With DFT-PBEsol, we obtain for Pd$_3$Ir$_3$GeSi$_2$ [P$\bar{6}$] a formation energy per atom of -0.47 eV atom⁻¹. Calculations on NbFeCo$_3$Cu$_3$ [P$\bar{4}$m2] (-2.4% uniaxial strain along [001]) with DFT-PBEsol yield a net magnetic moment μ of 0.56 μB/atom. With DFT-PBE, we obtain for a freestanding sheet of Sb$_3$GaSe$_4$Te$_2$ a computed E$_g$ (direct) of 0.593 eV. With DFT-PBE, we obtain for GaIn3O6 [Cm] (+1.6% biaxial strain in the (001) plane) (remark: doubtful) a harmonic average of the effective mass of holes over crystal directions of 1.596 mₑ. With DFT-PBE, we obtain for In$_2$GeSiO$_7$ [Cm] a VRH shear modulus G of 50.64 GPa, an E$_{Hill}$ of 134.5 GPa, a ν$_{VRH}$ of 0.328, a longitudinal sound velocity v$_l$ (polycrystalline) of 6.181 km s⁻¹ and a transverse acoustic velocity v$_T$ in polycrystalline form of 3.130 km s⁻¹. With DFT-PBE, we obtain for TbVB$_4$ [Pbam] a formation energy per atom of -0.70 eV atom⁻¹. Calculations on Cs4HfSnCl12 [R-3m] (+1.5% biaxial strain in the (10-10) plane) with DFT-PBEsol yield an average volume per atom of 31.3 Å3/atom. With SevenNet-l3i5 (machine-learned potential), we obtain for rocksalt ZrN (-0.8% uniaxial strain along [001]) (remark: without LO-TO splitting) a maximum zone-center phonon frequency (no LO-TO splitting) of 471 cm⁻¹.